Computed values

According to CHGNet 0.3.0 (machine-learned potential), TiBiFe₂O₆ (titanium bismuth iron oxide) in R3, #146 (remark: without LO-TO splitting) has a highest-frequency Γ mode without LO–TO splitting of 587 cm-1.
According to PBEsol, GaAlN2 in Pm (+1.5% biaxial strain in the (100) plane, other dimensions held) has an E_strained − E_unstrained of 7.609 meV per atom and an avg. in-plane stress (+ = tension) of 8.994 GPa.
At the PBEsol level, a nanosheet of Nb₂W₂S₄Te₃Se (remark: doubtful) shows a work function Φ of 5.6 eV.
According to LDA, a sheet of HfGe3Se6S2 has a work function Φ of 6.0 eV.
At the r²SCAN level, SrMgVO₄ (strontium magnesium vanadium oxide) in I4mm, #107 shows a density of states N(E) averaged over approximately EF ± 0.2 eV of 0.287 states/eV per atom, a spin polarization near the Fermi level of 95.91 % and a maximum site-projected spin moment of 0.767 μ_B.
At the PBEsol+D3 level, a sheet of GaTe shows a calculated direct band gap of 2.027 eV.
According to PBEsol, TaNbP₂ (tantalum niobium phosphide) in Pmm2, #25 (+5.4% shear strain between [001] and [010]) has a density of states N(E) averaged over approximately EF ± 0.2 eV of 0.192 states/eV per atom, an E_strained − E_unstrained of 29.31 meV per atom and a σ_shear of 11.10 GPa.
According to PBE+D3(BJ), AuAlSe₂ (gold aluminum selenide) in Pmn2₁, #31 (-1.2% uniaxial strain along [100]) has a lattice parameter a of 3.880 angstrom, a b-axis length of 10.89 angstrom, a lattice parameter c of 4.408 angstrom, a density of 6.811 g cm⁻³, an average nearest-neighbour interatomic distance of 2.445 angstrom and a shortest center-to-vertex distance in the Se coordination polyhedron of 2.369 angstrom.
According to LDA, Ga₃AsSb₂ in P3m1, #156 has a DOS at the Fermi level of 0.026 states/eV per atom.
According to AM05, InAlNSb in P3m1 (remark: doubtful) has an average electron speed at the Fermi level of 3.991 10⁵ m/s.
At the PBE+U level, NaAg3Cr2O6 in Pc shows a net magnetic moment μ of 0.3 μ_B/atom.
At the PBEsol level, HfW2TaO8 in P2/m shows an atomic volume of 12 Å³/atom.
At the PBEsol level, GaAlNAs in P3m1, #156 (+3% uniaxial strain along [1-100]) shows an atomic volume of 17 Å³/atom.
According to WC, the Fe-Cd-In compound FeCdIn₈ in C222, #21 (+3.6% shear strain between [010] and [100]) has a calculated band gap Eg of 0.0 eV.
At the r²SCAN level, WGa₂B₂ (tungsten gallium boride) in Imm2, #44 (-2.4% biaxial strain in the (100) plane) (remark: doubtful) shows a density of states N(E) averaged over approximately EF ± 0.2 eV of 0.047 states/eV per atom.
At the HSE06@PBE level, GeSiS₄ in I4̄, #82 shows a calculated band gap Eg of 3.4 eV.
According to PET-OMAD-S+D3(BJ) (machine-learned potential), AlVSe₄ (aluminum vanadium selenide) in I4̄, #82 has a single-crystal elastic constant C44 of 17.82 GPa, a Poisson's ratio from the Hill-averaged bulk and shear moduli of 0.293, a speed of sound (longitudinal, polycrystalline) of 3.300 km s⁻¹, a transverse wave speed cT in a polycrystalline solid of 1.786 km s⁻¹ and a Debye temperature (elastic) of 207.8 K.
According to HSE06@PBE, Be₂LaN₂Cl in P6̄m2, #187 has a calculated direct band gap of 3.249 eV.
At the PET-OMat-S (machine-learned potential) level, GeSn₅N₈ in Pm, #6 (remark: without LO-TO splitting) shows a highest-frequency Γ mode without LO–TO splitting of 777 cm-1.
According to r²SCAN, Na₃Y₃Se₅S in Cm, #8 (at 1 GPa) has a static k value of 12.
At the MACE-MPA-0 (machine-learned potential) level, Ga₂AlPAs₂ in P3m1, #156 shows a modulus of rigidity (Hill average) of 38.62 GPa, a VRH-averaged elastic modulus E of 99.26 GPa, a single-crystal elastic constant C11 of 138.5 GPa, a single-crystal elastic constant C12 of 52.30 GPa, a single-crystal elastic constant C13 of 42.56 GPa and a single-crystal elastic constant C33 of 141.1 GPa.
At the r²SCAN level, GeSi₃C₃Sn in Pm, #6 (at 2.5 GPa) shows a density of states N(E) averaged over approximately EF ± 0.2 eV of 0.073 states/eV per atom.
At the rVV10 level, YPbPI₂ in P6̄m2, #187 (at 6 GPa) shows an atomic volume of 35 Å³/atom.
At the PBE level, LuAgF₄ (lutetium silver fluoride) in R3̄m, #166 shows a calculated band gap Eg of 2.2 eV.